Task: estimate the B1WC result for BaSb2SrZn [Cmc2_1].
Answer: calculated band gap Eg 0.92 eV

Q: What does HSE give for AlGaYZn2 [Imm2]?
A: The calculated band gap Eg is 0.00 eV.

Q: What does PBEsol+DMFT give for HfO7Si2V [C2]?
A: The calculated band gap Eg is 3.38 eV.

Task: estimate the rev-vdW-DF2 result for BaGeIrO6 [P312] (remark: not the ground state).
Answer: calculated band gap Eg 0.00 eV